| Formula | Theory | Remark | Result |
|---|---|---|---|
| dissociation of adsorbed RuH(PF₃)₂ into Ru(PF₃)₂* and H* on Al-terminated RuAl(100) | RPBE//rev-vdW-DF2 | - | activation barrier from the adsorbed reactant 0.92 eV |
| surface reaction cyclo[C(CHCH₂)CHCHCHCHCH](ads) → cyclo[C(CHCH)CHCHCHCHCH](ads) + H(ads) on Mo(110) | rev-vdW-DF2 | this method missed its lab check | activation barrier from the adsorbed reactant 0.62 eV; energy of the transition state relative to the gas-phase reactant -3.42 eV |